Computed values

O4SbV [P21/c, No. 14]; r²SCAN+rVV10; K_0: 28 GPa
BCu16O32Y7 [P1, No. 1]; HSE; cell volume per atom: 10.8 Å³ per atom
CsMo30Sb12P24 [Pmm2]; r²SCAN+rVV10; cell volume per atom: 19.1 Å³ per atom
gadolinium titanium niobium oxide (GdTiNbO6) [P21/c, No. 14]; HSE; theoretical direct gap E_g^dir: 5.15 eV; calculated density: 5.56 g/cm³; energy relative to competing phases: 11 meV atom⁻¹
intermetallic ZrNi4Zn [F-43m, No. 216]; r²SCAN; cell volume per atom: 12.6 Å³ per atom
ordered Ga2.5Al1.5F11 [P1, No. 1]; HSE; theoretical energy gap: 5.95 eV
Ti2BiAs [P63/mmc]; r²SCAN; K_0: 105 GPa
Ge24MoNaSn6Te32 [Cm, No. 8]; r²SCAN+rVV10; formation energy: -0.08 eV/atom
zirconium platinum germanide (ZrPtGe) [Pnma, No. 62]; r²SCAN; formation energy: -1.06 eV/atom
bismuth tin oxide (Bi12SnO20) [I23, No. 197]; r²SCAN; cell volume per atom: 16.4 Å³ per atom
In2O3 [R-3], (10-11) surface; r²SCAN (remark: may be polar); surface energy: 1.41 J/m^2
KSrIrTaO6 [F-43m]; r²SCAN; highest magnetic moment on any atom: 0.44 Bohr magnetons; saturation magnetization: 0.09 T; absolute value of the spin polarization at E_F: 87 %; energy gain of the FM state over the most stable alternative spin configuration: 20 meV per magnetic atom
beryllium nickel aluminum oxide (BeNiAl4O8) [Cmc21, No. 36], (010) surface; r²SCAN+U; surface energy: 1.78 J/m^2
L12 Pt3Cu [Pm-3m]; r²SCAN; area-weighted mean surface energy from the Wulff construction: 1.78 J/m^2; dominant facet family's share of the equilibrium crystal shape (ECS) area: 57 %; flatness of the equilibrium crystal habit: 1; Wulff shape elongation: 1; sphericity of the Wulff shape: 0.93; E_f of a 5 nm nanoparticle: 0.068 eV/atom
tungsten nickel rhodium boride (W2NiRhB2) [Pmn21, No. 31], (012) surface, treated as non-magnetic; r²SCAN; surface energy: 3.10 J/m^2
Al2S5SiTe2Tl4 [P-1, No. 2]; G₀W₀@r²SCAN; theoretical E_g^G₀W₀: 1.58 eV